First-principles data

amorphous SiO2 with a surface OH density of 4.1 nm⁻², gain peak (mostly the rock of CH3 bonded to N) in the infrared difference spectrum (after less before, reacting groups only, field normal to the surface, 20 cm-1 line width) of the step O-H* + SiMe2(NMe2)2 → O-SiMe(NMe2)2* + CH4, cell area 1.5 nm² by r2SCAN+rVV10 (remark: not checked against measurements; one small patch, and a learned potential made the glass; the product may have lower forms) => IR intensity gained per cell (single-line equivalent at equal height) 32 km/mol